L21 Ni2TiIn, DFT-r2SCAN optimised crystal structure; PBEsol (remark: the lattice has imaginary phonons at 295 K in one or more functionals); specific Sharvin conductance, (001) plane: 0.651 ×10¹⁵ S/m²; specific Sharvin conductance, (110) plane: 0.720 ×10¹⁵ S/m²; specific Sharvin conductance, (111) plane: 0.767 ×10¹⁵ S/m²